{"formula": "MgSnCl6", "sg": "R-3", "xc": "HSE06+BSE", "electron–hole binding energy of the lowest direct excitonic state [eV]": 1.203, "lowest bright exciton energy [eV]": 2.737}
{"formula": "Rb2PbS2", "sg": "Ibam", "xc": "HSE", "calculated minimum direct band gap [eV]": 2.213, "directional harmonic mean hole mass ⟨1/m_h*⟩⁻¹ [m0]": 2.458}
{"formula": "Sc3NbCo4", "sg": "P4/mmm", "xc": "GGA-PBEsol", "mean atomic volume [A^3/atom]": 14.5}
{"formula": "Sr4Al5Ga", "sg": "Amm2", "xc": "WC", "remark": "doubtful: it includes the strain energy of another functional's geometry", "E_form [eV atom⁻¹]": -0.24}